First-principles data

Calculations on substitutional Ta on the Si site at the (112)[1-10] symmetric tilt grain boundary of C11b MoSi$_{2}$ (areal solute density 1.22 atoms/nm²) with r²SCAN (remark: not checked against measurements) yield a segregation energy relative to the equivalent site in bulk MoSi$_{2}$ (negative if bound), most stable site of -2.15 eV.